{"compound": "NbWPd2Si2", "space_group": "P2_1/m", "method": "r²SCAN+SOC", "density of states within about 0.4 eV of the Fermi level [states/eV per atom]": 0.437}
{"compound": "Ta3Nb4N7", "space_group": "I4/mmm", "system": "Bi-on-Nb substitution (site 1 of 2), 12.5% Bi substitution", "method": "DFT (PBEsol)", "density of states within about 0.4 eV of the Fermi level [states/eV per atom]": 0.398}
{"compound": "ZrAuZn2", "space_group": "F-43m", "system": "Cd-on-Zn substitution (next to 4 Au and 4 Zn), on 1 of 16 sublattice sites", "method": "HSE06 hybrid DFT", "density of states within about 0.4 eV of the Fermi level [states/eV per atom]": 0.290}
{"compound": "Ti2PtPd", "space_group": "Cmmm", "method": "r2SCAN meta-GGA", "density of states within about 0.4 eV of the Fermi level [states/eV per atom]": 1.051}
{"compound": "TaPtSSe3", "space_group": "P3m1", "system": "Sb-on-Se substitution (site 3 of 3), on 1 of 12 sublattice sites", "method": "r²SCAN+D3(BJ)", "density of states within about 0.4 eV of the Fermi level [states/eV per atom]": 0.450}
{"compound": "IrGe4", "space_group": "P3_121", "system": "Mo-on-Ir substitution, on 1 of 6 sublattice sites", "method": "DFT (PBEsol)", "density of states within about 0.4 eV of the Fermi level [states/eV per atom]": 0.344}
{"compound": "In2BiO5", "space_group": "C2/c", "method": "OFR2", "remark": "doubtful: the average over energy may be far from the value at the Fermi level itself, and can even change the other way", "density of states within about 0.4 eV of the Fermi level [states/eV per atom]": 0.260}
{"compound": "TaNi6Cu5", "space_group": "P2/m", "system": "neutral vacant Cu site (next to 3 Cu, 8 Ni and 1 Ta), cell size N_atoms = 24", "method": "HSE06 hybrid DFT", "density of states within about 0.4 eV of the Fermi level [states/eV per atom]": 0.356}
{"compound": "Ga5AlN3As3", "space_group": "P31m", "system": "Sn-on-As substitution (next to 1 Al and 3 Ga), on 1 of 9 sublattice sites", "method": "DFT (PBEsol)", "density of states within about 0.4 eV of the Fermi level [states/eV per atom]": 0.208}
{"compound": "AgCu2Zn3", "space_group": "P4/mmm", "system": "neutral Cu vacancy, 24-atom cell", "method": "rev-vdW-DF2", "density of states within about 0.4 eV of the Fermi level [states/eV per atom]": 0.260}
{"compound": "BaLaTe2", "space_group": "R-3m", "system": "P-on-Te substitution, on 1 of 14 sublattice sites", "method": "vdW-DF", "density of states within about 0.4 eV of the Fermi level [states/eV per atom]": 0.742}
{"compound": "antiperovskite La3InN", "space_group": "Pm-3m", "system": "neutral vacant N site, cell size N_atoms = 40", "method": "r2SCAN meta-GGA", "density of states within about 0.4 eV of the Fermi level [states/eV per atom]": 0.591}
{"compound": "Nb3CoRu2Si3", "space_group": "Amm2", "method": "mBEEF", "density of states within about 0.4 eV of the Fermi level [states/eV per atom]": 0.692}
{"compound": "La8P3Se5", "space_group": "R-3m", "method": "r2SCAN meta-GGA", "density of states within about 0.4 eV of the Fermi level [states/eV per atom]": 0.425}
{"compound": "Sc4HfNi5", "space_group": "P4/mmm", "system": "neutral Sc-on-Hf antisite, 40-atom cell", "method": "N12", "density of states within about 0.4 eV of the Fermi level [states/eV per atom]": 0.755}
{"compound": "InSn3Te4", "space_group": "P4/mmm", "system": "neutral vacant Te site (next to 6 Sn), cell size N_atoms = 32", "method": "DFT (PBEsol)", "density of states within about 0.4 eV of the Fermi level [states/eV per atom]": 0.306}